Computed values

compound & symmetry & method & result \\
\hline
IrMgF$_{6}$ & R-3 & r²SCAN & field gradient Vzz (Ir) 45.4 ×10²¹ V/m²; field gradient's asymmetry (Ir) 0.00 \\
AuAgLa & P-6m2 & r²SCAN & field gradient Vzz (Au) 29.8 ×10²¹ V/m²; field gradient's asymmetry (Au) 0.00; quadrupole coupling size (Au) 394 MHz; highest NQR line (Au) 197 MHz \\